DFT results

With r²SCAN+D3(BJ), we obtain for Hf$_{2}$SnSSe$_{5}$ (P3m1) (+2% equibiaxial strain in (0001), other strain components zero) a directional harmonic mean hole mass ⟨1/m$_{h}$*⟩⁻¹ of 0.779 mₑ, a total energy per atom referenced to zero strain of 9.036 meV/atom and a mean in-plane normal stress in the tension-positive convention of 2.846 GPa.
Calculations on TiNbS (P4/nmm) with PET-OMAD-S (machine-learned potential) (remark: doubtful: it includes the strain energy of another functional's geometry) yield an E$_{form}$ of -1.00 eV/atom.
With DFT (LDA), we obtain for BaSbTe$_{2}$F (P4/mmm) a calculated band gap of 0.00 eV.
With DFT (PBEsol), we obtain for Ba$_{3}$Zn$_{2}$Sn$_{4}$ (C2/m) (biaxially strained by +2% in the (001) plane) an atomic volume of 32.5 Å^3/atom.